First-principles data

HfF$_4$ adsorption complex on an amorphous SiO$_2$ surface carrying Si-CH$_3$ groups (4.1 groups/nm²), 0.69 intact molecules per nm² by ωB97M-V//r²SCAN+rVV10 (remark: not checked against measurements; one small patch, and a learned potential made the glass) => electronic adsorption energy ΔE$_{ads}$, exothermic negative -1.00 eV